Calculated properties

Compound & Symmetry & Theory & Calculated band gap [eV] \\
\hline
Rh$_{2}$I$_{5}$Br & Cm & HSE06 & 1.83 \\
LiHgSeH & R$\bar{3}$m & PBEsol0 & 2.30 \\